DFT results

We ran PBE on Ca3Hf3Al2C2 (P-4m2) and found that its density of states within about 0.4 eV of the Fermi level is 0.402 states/eV per atom. When V₅CrSi₂ (P4̄m2, No. 115) is calculated with PBEsol, the density of states within about 0.4 eV of the Fermi level is 1.123 states/eV per atom and the energy of mixing from V3Si and Cr3Si in the Pm-3n structure is -22.29 meV/atom. We ran PBEsol on substitutional Fe on the Mn site (FeMn) in MnTe (manganese telluride) (P3̄m1, No. 164) (1 in 18) and found that its density of states within about 0.4 eV of the Fermi level is 0.546 states/eV per atom, its spin polarisation near the Fermi level is 10.78 % and its largest spin moment on one atom is 3.742 μB. When a neutral Mo vacancy (VMo) (site 1 of 2) in ordered W₀.₂₅Mo₀.₇₅N (P6̄m2, No. 187) (32-atom cell) is calculated with rev-vdW-DF2, the density of states within about 0.4 eV of the Fermi level is 0.396 states/eV per atom. We ran LDA on substitutional Pt on the Fe site (PtFe) in FeCoNi (P3m1, No. 156) (1 in 9) and found that its density of states within about 0.4 eV of the Fermi level is 1.308 states/eV per atom, its spin polarisation near the Fermi level is -39.27 %, its net spin moment of the cell is 39.12 μB and its largest spin moment on one atom is 2.339 μB. When a neutral Co vacancy in CoNiSi4 (R-3m) (24-atom cell) is calculated with PBE, the density of states within about 0.4 eV of the Fermi level is 0.248 states/eV per atom. We ran PBE on Hf₂Ti₂NbN₅ (Imm2, No. 44) and found that its density of states within about 0.4 eV of the Fermi level is 0.433 states/eV per atom. When Si4Ge3C (P3m1) is calculated with rSCAN, the density of states within about 0.4 eV of the Fermi level is 0.103 states/eV per atom. When ordered MoP₀.₅As₁.₅ (Cm, No. 8) is calculated with PBEsol, the density of states within about 0.4 eV of the Fermi level is 0.343 states/eV per atom. When a neutral Al vacancy (VAl) in IrCoAl₄ (P4/mmm, No. 123) (24-atom cell) is calculated with PBEsol, the density of states within about 0.4 eV of the Fermi level is 0.386 states/eV per atom. We ran PBE on substitutional Ti on the Hf site (TiHf) in C11b Hf₂Cu (1 in 18) and found that its density of states within about 0.4 eV of the Fermi level is 0.612 states/eV per atom. We ran LDA on Ge (germanium) (I4₁/amd, No. 141) (under +0.5% of biaxial strain in the (001) plane) and found that its density of states within about 0.4 eV of the Fermi level is 0.030 states/eV per atom. When a neutral K vacancy (VK) in KHg₂ (Imma, No. 74) (24-atom cell) is calculated with PBEsol, the density of states within about 0.4 eV of the Fermi level is 0.465 states/eV per atom. When LaY₂BiSe₄ (P4/mmm, No. 123) is calculated with LDA, the density of states within about 0.4 eV of the Fermi level is 0.509 states/eV per atom. When substitutional Ga on the Fe site (GaFe) in FeNiB₂ (Amm2, No. 38) (1 in 6) is calculated with PBE, the density of states within about 0.4 eV of the Fermi level is 0.455 states/eV per atom, the spin polarisation near the Fermi level is -18.28 %, the net spin moment of the cell is 5.085 μB and the largest spin moment on one atom is 1.245 μB. When Mn substituting for Hf in C15 HfZn2 (Fd-3m) (1 in 8) is calculated with revPBE (remark: doubtful), the density of states within about 0.4 eV of the Fermi level is 0.761 states/eV per atom. When a neutral Au vacancy (VAu) (12-fold site) in Au₅Cd₈ (I4̄3m, No. 217) (26-atom cell) is calculated with r2SCAN (remark: doubtful), the density of states within about 0.4 eV of the Fermi level is 0.281 states/eV per atom. When a neutral Ni antisite on the Si site (NiSi) in δ-dinickel silicide (24-atom cell) is calculated with MS2, the density of states within about 0.4 eV of the Fermi level is 0.545 states/eV per atom. When substitutional In on the Al site (InAl) (site 1 of 4) in CuAl₇ (C2/m, No. 12) (1 in 21) is calculated with PBE+D3, the density of states within about 0.4 eV of the Fermi level is 0.375 states/eV per atom. We ran r²SCAN+SOC on substitutional Ag on the Ir site (AgIr) (next to 3 Ga and 6 Th) in ThIrGa (P31m, No. 157) (1 in 9) and found that its density of states within about 0.4 eV of the Fermi level is 0.569 states/eV per atom. We ran PBE+D3(BJ) on a neutral Mo vacancy (VMo) in NbMoS₄ (P6̄m2, No. 187) (24-atom cell) and found that its density of states within about 0.4 eV of the Fermi level is 0.713 states/eV per atom. We ran r²SCAN+rVV10 on a neutral Pt antisite on the Sb site (PtSb) in pyrite-type platinum diantimonide (24-atom cell) and found that its density of states within about 0.4 eV of the Fermi level is 0.223 states/eV per atom. When Mg substituting for Ti in TiTaMo6 (P4/mmm) (1 in 4) is calculated with PBE, the density of states within about 0.4 eV of the Fermi level is 0.719 states/eV per atom. We ran PBEsol on ordered Hf₀.₂₅Ti₀.₇₅N (Cmmm, No. 65) (under +1% of biaxial strain in the (001) plane ({110} on the underlying cubic axes)) and found that its density of states within about 0.4 eV of the Fermi level is 0.414 states/eV per atom.